First-principles data

Compound  Space group  Case  Theory  Remark  Result
RuCoGeSi  P4mm  (110)-plane biaxial strain: -3%  DFT-PBEsol  -  cell volume per atom 12.2 Å³ per atom
Ga7P5As2  R3m  -  SevenNet-0 (machine-learned potential)  -  lowest Γ-point phonon frequency excluding acoustic modes (imaginary reported as negative) 32.98 cm⁻¹
ordered In0.5Sc0.5N  P-4m2  (001)-plane biaxial strain: +0.5%  PBE0  -  calculated band gap 3.07 eV
GeWO5  I4mm  at 8 GPa  DFT-PBE  -  calculated direct band gap 2.454 eV
ordered Mg0.5Hg0.5I2  P-4m2  -  PBE+D3(BJ)  doubtful  cell length a 4.360 angstrom
Sc2LuTiO6  R32  -  DFT-PBE  -  magnetic moment per atom 0.10 μB per atom
FeY2NaO6  R-3  [0001] axis strained by +3%, remaining dimensions unchanged  DFT (LDA)  -  largest atomic spin magnetic moment 2.506 μB
ordered Ga0.25Al0.75N  Cm  (001)-plane biaxial strain: -0.5%  PBE+D3  -  cell volume per atom 10.7 Å³ per atom
Ir3La  R-3m  pressurized to 12 GPa  SCAN  -  DOS within ~0.4 eV of EF 0.822 states/eV per atom
InAuK2I6  P4/mmm  -  DFT-PBE  -  cell volume per atom 42.1 Å³ per atom
K2AgMnF6  Fm-3m  -  DFT-PBE  -  heat of formation -2.35 eV/atom
NiSb  P63/mmc  on the lattice of PdSb  DFT-PBE  -  magnetic moment per atom 0.00 μB per atom